Computed values

Formula  Space group  Functional  Remark  E_mix (ref. ScIn2Te4 and ScIn2S4, both R-3m) [meV per atom]
Sc2In4Te3S5  Pm  PET-OMAD-S (machine-learned potential)  doubtful: it includes the strain energy of another functional's geometry  0.867
Sc2In4TeS7  Pm  DFT-LDA  doubtful: it includes the strain energy of another functional's geometry  3.032